Computed values

HISS run on Al3 Mg1 Sr1 (space group I-4m2, tetragonal) finished: lowest q = 0 optical phonon frequency ν_opt (minus sign if imaginary) = 121.2 cm-1
MACE-MPA-0 (machine-learned potential) run on Cu3 V1 (space group P63/mmc, hexagonal) (remark: not the ground state) finished: lowest q = 0 optical phonon frequency ν_opt (minus sign if imaginary) = 73.93 cm-1
DFT (PBEsol) run on Ti2MnPt2CuSn2 (space group P-4m2) finished: lowest q = 0 optical phonon frequency ν_opt (minus sign if imaginary) = 63.60 cm-1
DFT (PBEsol) run on Bi2 O6 Ra1 (space group P-31m, trigonal) finished: lowest q = 0 optical phonon frequency ν_opt (minus sign if imaginary) = 70.10 cm-1, average high-frequency dielectric constant = 4.399, mean long-wavelength refractive index = 2.097
DFT (PBEsol) run on Au2Sb3 (space group P63/mmc) finished: lowest q = 0 optical phonon frequency ν_opt (minus sign if imaginary) = 26.79 cm-1
HSE06 hybrid DFT run on ScPt6Cd (space group P4/mmm) finished: lowest q = 0 optical phonon frequency ν_opt (minus sign if imaginary) = 80.65 cm-1
PET-OMat-S (machine-learned potential) run on Ni1 Si3 Ti1 (space group Cmmm, orthorhombic) finished: lowest q = 0 optical phonon frequency ν_opt (minus sign if imaginary) = 39.77 cm-1
HSE06+D3(BJ) run on C16H22O8 (space group P-1, triclinic) (remark: doubtful: the cell isn't fully relaxed) finished: lowest q = 0 optical phonon frequency ν_opt (minus sign if imaginary) = 45.70 cm-1
PET-OMAD-S (machine-learned potential) run on Zn5S2Se2Te (space group P-1) finished: lowest q = 0 optical phonon frequency ν_opt (minus sign if imaginary) = -49.76 cm-1
r2SCAN meta-GGA run on C2 Hf3 N1 (space group P-3m1, trigonal) finished: lowest q = 0 optical phonon frequency ν_opt (minus sign if imaginary) = 100.4 cm-1
HSE06 hybrid DFT run on TiNiCu2 (space group F-43m) finished: lowest q = 0 optical phonon frequency ν_opt (minus sign if imaginary) = 134.8 cm-1
HSE06+D3(BJ) run on C2H4N2S2 (space group P21/c, monoclinic), 2 GPa finished: lowest q = 0 optical phonon frequency ν_opt (minus sign if imaginary) = 76.53 cm-1
EAM (force field) run on Co1 Fe3 Ni4 (space group P4/mmm, tetragonal) finished: lowest q = 0 optical phonon frequency ν_opt (minus sign if imaginary) = 80.01 cm-1
DFT (PBEsol) run on Be4 Fe1 Si1 (space group F-43m, cubic) finished: lowest q = 0 optical phonon frequency ν_opt (minus sign if imaginary) = 267.4 cm-1
MACE-MPA-0 (machine-learned potential) run on Fe2 P2 U1 (space group P4/nmm, tetragonal) finished: lowest q = 0 optical phonon frequency ν_opt (minus sign if imaginary) = 61.99 cm-1
DFT (PBEsol) run on Lu1 Sb1 Sc1 (space group I4/mmm, tetragonal) finished: lowest q = 0 optical phonon frequency ν_opt (minus sign if imaginary) = 66.67 cm-1
SevenNet-l3i5+D3(BJ) (machine-learned potential) run on In1 N2 Y1 (space group C2/m, monoclinic) finished: lowest q = 0 optical phonon frequency ν_opt (minus sign if imaginary) = 114.4 cm-1
PBEsol+D3(BJ) run on Li2CdSnS4 (space group I-42m) finished: lowest q = 0 optical phonon frequency ν_opt (minus sign if imaginary) = 68.23 cm-1
PET-OMat-S (machine-learned potential) run on Se1 Sn3 Te2 (space group P-3m1, trigonal), with the lattice vectors of Pb3SeTe2 finished: lowest q = 0 optical phonon frequency ν_opt (minus sign if imaginary) = -64.14 cm-1
SevenNet-0 (machine-learned potential) run on Co8 Mo1 V1 (space group P4/m, tetragonal) finished: lowest q = 0 optical phonon frequency ν_opt (minus sign if imaginary) = 123.8 cm-1
PET-OMat-S (machine-learned potential) run on Ge1 In2 S4 (space group I-4m2, tetragonal) finished: lowest q = 0 optical phonon frequency ν_opt (minus sign if imaginary) = -134.2 cm-1
DFT (PBEsol) run on C6 Cu3 Li1 Na2 (space group R32, rhombohedral) finished: lowest q = 0 optical phonon frequency ν_opt (minus sign if imaginary) = 44.55 cm-1, strong-absorption edge at α = 10 × 10⁴ cm⁻¹ = 2.000 eV, reflectivity R(λ = 589 nm) = 25.14 %, real refractive index (589 nm) = 2.836, 589 nm extinction coefficient = 0.663, real refractive index (193 nm) = 1.535
DFT (PBEsol) run on Cu3 Nb1 (space group Fm-3m, cubic) finished: lowest q = 0 optical phonon frequency ν_opt (minus sign if imaginary) = 172.3 cm-1, reflectivity R(λ = 589 nm) = 54.84 %, real refractive index (589 nm) = 2.694, 589 nm extinction coefficient = 3.196, real refractive index (193 nm) = 1.517, 193 nm extinction coefficient = 2.394
MACE-MPA-0 (machine-learned potential) run on Cr3 N4 Nb4 W1 (space group Amm2, orthorhombic) finished: lowest q = 0 optical phonon frequency ν_opt (minus sign if imaginary) = 102.5 cm-1